Computed values

At the rev-vdW-DF2 level, BH adsorbed on Rh(111) (1.01 nm² cell) shows a surface work function at 15.9 adsorbates/nm² of 5.46 eV, an average QTAIM (Bader) charge per adsorbate at 15.9 nm⁻² of 0.30 e, a surface work function at 17.9 adsorbates/nm² of 5.24 eV, an average QTAIM (Bader) charge per adsorbate at 17.9 nm⁻² of 0.25 e, a surface work function at 19.9 adsorbates/nm² of 5.37 eV and an average QTAIM (Bader) charge per adsorbate at 19.9 nm⁻² of 0.17 e.

At the vdW-DF2 level, HfCp2Cl2 adsorbed on bare Mo(110) (coverage 0.89 per nm², intact) (remark: at best metastable, as a reacted form is lower in r2SCAN+rVV10) shows a shortest bond length between an Cl atom of the adsorbate and an Mo atom of the surface of 2.64 Å.

According to r2SCAN+rVV10//rev-vdW-DF2, the reaction of adsorbed RuF5 with adsorbed Al to form adsorbed RuF4 and adsorbed AlF on the Al-terminated (100) facet of RuAl (remark: the same calculation in rev-vdW-DF2 missed its lab check; the saddle is only one stage's, and another may be higher; DFT didn't follow the whole path) has a barrier height from the separately adsorbed reactants of 0.42 eV.

At the rev-vdW-DF2//r2SCAN+rVV10 level, the reaction Si-H* + HfCp(NMe2)3 → Si-NMe2* + HfH(C5H5)(NMe2)2 (HfCp(NMe2)3 = (cyclopentadienyl)tris(dimethylamido)hafnium) on Si(100)-2×1:H, with a single H on every dimer atom (1.18 nm² cell) (remark: not checked against measurements) shows a reaction energy from the separated reactants to the adsorbed products of -0.24 eV, a reaction energy to the fully separated products, referenced to the separated reactants of 0.33 eV and a by-product desorption energy of 0.57 eV.

According to HISS, one H2O molecule incorporated in a-Ga2O3 (intact or as two OH groups) (at a site beside a void where it rests at charge 0 as two hydroxyls, with O bonded to Ga at 1.90 Å, Ga at 1.92 Å, and O bonded to Ga at 1.87 Å, Ga at 2.25 Å) (remark: a learned potential made the glass; not checked against measurements, and a related check on crystals missed; one site in one model) has an energy difference ΔE (two hydroxyls minus intact molecule) of -0.27 eV.

At the r²SCAN level, an O_i center in Nb (Im-3m) (most stable site, O next to 6 Nb) (remark: rough, from a coarse k-mesh) shows a defect relaxation volume of 7.1 Å3.

According to PBEsol ΔSCF on r2SCAN+rVV10 geometries, an N atom (in C2H10HfN3; bonded to 2 H and Hf; one of 2 alike) of the adsorbed product of the step N-Hf(NH2)(NMe2)2* + NH3 → N-Hf(NH2)2(NMe2)* + HNMe2 (earlier: Hf(NMe2)4 binds at N-H and loses NMe2 as HNMe2, then NH3 replaces the grafted group's NMe2 with NH2, releasing HNMe2) on β-Si3N4(0001) slab terminated by 6.0 NH2 and 6.0 NH per square nanometer of surface (coverage 0.67 per nm²) (remark: not checked against measurements; the product may have lower forms) has a XPS chemical shift of N 1s vs. N bonded to 3 H in NH3(g) of -4.43 eV.

According to PBE0-D3(BJ), gaseous [B(CF3)3]2 (remark: a species has a lower, rearranged form) has a d(B-C), centre to ligand of 1.607 Å, an IAO partial charge of the central B atom of 0.28 e, a QTAIM charge on the central B of 1.97 e and a distance between the two central atoms of 4.346 Å.

At the r2SCAN+rVV10 level, the reaction C6H13S* → C6H13* + S* at a full inhibitor layer of hexanethiol (bound by HexSH → C6H13S* + ½ H2; 6.1 per nm²) on pristine Cu(111) (1.48 nm² cell) (remark: this method missed its lab check on layers' densities and losses) shows an energy barrier of 1.56 eV.

At the transition-state theory with Eckart tunneling on ωB97M-V//ωB97X-D3(BJ) level, the gas-phase reaction of Al(N(CH3)2)3 with SiH4 to form Al(N(CH3)2)2(SiH3) and HN(CH3)2 (remark: not checked against measurements) shows a base-10 logarithm of the high-pressure-limit probability of reaction per collision at 100 °C of -18.4, a base-10 logarithm of the high-pressure-limit probability of reaction per collision at 200 °C of -15.3, a base-10 logarithm of the high-pressure-limit probability of reaction per collision at 300 °C of -13.2 and a base-10 logarithm of the high-pressure-limit probability of reaction per collision at 400 °C of -11.7.

At the ωB97M-V//ωB97X-D3(BJ) level, gaseous GeMe2Et (name: ethyldimethylgermanium) shows a contribution of germanium 4p atomic orbitals to the molecular orbital that loses an electron on vertical ionization of 64 %, a contribution of carbon 2p atomic orbitals to the molecular orbital that loses an electron on vertical ionization of 11 %, a contribution of germanium 4s atomic orbitals to the molecular orbital that loses an electron on vertical ionization of 11 %, a contribution of hydrogen 1s atomic orbitals to the molecular orbital that loses an electron on vertical ionization of 10 % and a root-mean-square radius of the orbital emptied on vertical ionisation of 1.8 Å.

At the binary-encounter-Bethe (BEB) theory on Hartree-Fock orbitals with an ωB97M-V threshold level, gaseous Fe(CO)4(SMe2) (name: tetracarbonyl(dimethyl sulfide)iron) (remark: not checked against measurements; its ionization threshold is unsure; Hartree-Fock's electronic state may differ from DFT's) shows a 8 eV total electron ionisation (EI) cross-section of 0.0748 Å², a 10 eV total electron ionisation (EI) cross-section of 0.401 Å², a 12 eV total electron ionisation (EI) cross-section of 0.877 Å², a 15 eV total electron ionisation (EI) cross-section of 1.85 Å², a 20 eV total electron ionisation (EI) cross-section of 4.96 Å² and a 30 eV total electron ionisation (EI) cross-section of 11.7 Å².

According to rev-vdW-DF2, an ordered monolayer of the sulfonic acid C12H26O3S (R-SO3H → RSO3* + H*, R = dodecyl, H* on a surface anion) on (001) face of bare monoclinic WO3 (1.84 molecules per nm², 1 per cell) (remark: this kind of calculation missed its lab check; such tilts were far too large; protons moved, so the layer isn't quite the equation's product) has a tail-group tilt (from surface normal) of 70 °.

At the r2SCAN ΔSCF on r2SCAN+rVV10 geometries level, a surface Co atom (bonded to H and 7 Si; 0.5 Å below the adsorbate-free surface's top heavy atom) beside reacted SiH3(NEt2) (split into C4H12NSi (on Co and Si) and H (on Co and Si)) on bare CoSi2(111), ending in a Si-Co-Si trilayer (coverage 0.91 per nm²) (remark: its lab check passed, but had no case like this; its calibration, in a metal, may not carry over; other products may be lower) shows a Co 2p3/2 core-level binding energy relative to EF (calibrated against one experimental peak) of 778.46 eV.

At the PBEsol ΔSCF on r2SCAN+rVV10 geometries level, a surface Ti atom (bonded to 5 N, and to N of the adsorbate; level with the adsorbate-free surface's top heavy atom; one of 2 alike) beside intact adsorbed benzotriazole on TiN(100) (clean surface) (coverage 0.86 per nm²) (remark: its lab check passed, but had no case like this) shows a Ti 2p3/2 CLS relative to the substrate component of 0.08 eV.

At the PBEsol at r2SCAN's lattice level, the O_As–Si_Al complex in AlAs (charge +1, C3v symmetry, local vibrational mode: the highest of 5, 2-fold degenerate) shows a vibrational wavenumber in the harmonic approximation using a cell with 64 sites and a single k point of 480 1/cm.

According to rev-vdW-DF2, ScCl3 on Al/Sc-terminated Al3Sc(111) with 10.3 preadsorbed Sc atoms per nm² (1.16 nm² cell) (remark: this method missed its lab check on clean surfaces; it may split as it lands) has a chemisorption or physisorption energy (negative if bound) of -4.29 eV and an E_ads − E_ads(clean surface), positive if weaker of -1.32 eV.

According to PBEsol ΔSCF on r2SCAN+rVV10 geometries, an O atom (bonded to H and C, and to Al of the surface) of intact adsorbed MeOH on bare Al(111) surface (coverage 0.91 per nm²) (remark: not checked against measurements) has a core-level O 1s binding-energy shift (relative to O bonded to H and C in gaseous MeOH, after adding the adsorbate-free surface's work function) of -0.97 eV.

At the RPBE on rescaled rev-vdW-DF2 geometries level, one N atom filling a single Ti vacancy 3.1 Å beneath the Si/Ti-terminated (210) facet of TiSi (axes b < c < a, N relaxes off the site) (remark: the same calculation in rev-vdW-DF2 missed its lab check on pure metals) shows a substitution energy E_sub with NH3 gas minus 3/2 H2 as the N reservoir and solid Ti as the Ti reservoir of 3.55 eV and an energy of the impurity at this site relative to the same kind of site 5.1 Å deep (negative means more stable here) of -0.68 eV.

At the rev-vdW-DF2//r2SCAN+rVV10 level, the reaction Mo(NMe2)4 → C8H23MoN4* + H* (by C-H scission; Mo(NMe2)4 = tetrakis(dimethylamido)molybdenum) at a full inhibitor layer of aniline (bound by aniline → C6H6N* + ½ H2; 2.0 per nm²) on pristine W(110) (1.48 nm² cell) (remark: not checked against measurements) shows a reaction energy from the separated reactants to the adsorbed products of -1.02 eV.

At the transition-state theory on HSE06-D3(BJ)//r2SCAN+rVV10 level, the reaction Ru(acac)2(CO)2 → Ru(acac)2(CO)* + CO (Ru(acac)2(CO)2 = bis(acetylacetonato)dicarbonylruthenium) at a full inhibitor layer of acetic acid (bound by AcOH + OH* → C2H3O2* + H2O; 3.4 per nm²), less one molecule per cell, on a-SiO2 (4.1 OH/nm²) (1.45 nm² cell, gas at 10 Pa) (remark: not checked against measurements; one patch of a glass that a learned potential made; the slab has a lower form; with estimated vibrations) shows a base-10 logarithm of the per-site net rate in s⁻¹ at 150 °C, assuming no competing reactions of -15.6, a base-10 logarithm of the per-site net rate in s⁻¹ at 250 °C, assuming no competing reactions of -13.3 and a base-10 logarithm of the per-site net rate in s⁻¹ at 350 °C, assuming no competing reactions of -11.8.

According to RPBE, the O interstitial solute at the 86° (8 -9 1 5)/(4 -3 -1 -15) asymmetric GB in hcp-Ru (site ranked 89 of 143 from the most stable by a learned potential, 0.97 solute atoms per nm²) (remark: not checked against measurements; may depend on the cell's size) has an energy change on moving the solute from its most stable site in bulk Ru to this site (negative if bound) of -0.77 eV.

At the r²SCAN level, a Fe_i center in 4H-SiC (P63mc) (net spin 2 μB at charge 0 and 1 μB at charge -1) (remark: such values missed their lab check) shows a reorganization energy in charge state 0, from the optimized geometry of charge state -1 of 0.38 eV, a Huang-Rhys parameter for charge state 0, from the relaxed geometry of charge state -1 of 8.3, an effective phonon energy ħΩ in charge state 0, along the 0/-1 configuration coordinate of 39 meV, a reorganization energy in charge state -1, from the optimized geometry of charge state 0 of 0.39 eV, a Huang-Rhys parameter for charge state -1, from the relaxed geometry of charge state 0 of 8.3 and an effective phonon energy ħΩ in charge state -1, along the 0/-1 configuration coordinate of 39 meV.

According to ωB97M-V/SMD//B3LYP-D4, the transition state in the aqueous cleavage of the Ta-N bond of TaO(OH)2-NHTaO(OH)2 (a cluster model of the oxidised surface of a nitride of Ta) by water (3 further explicit waters, in pure water, hydrolysis; at this point: Ta-N breaks) has a WBI of the Ta–N bond to the leaving group of 0.04, an intrinsic atomic orbital (IAO) charge on the Ta center of 1.94 e and an IAO charge on the leaving N of -0.93 e.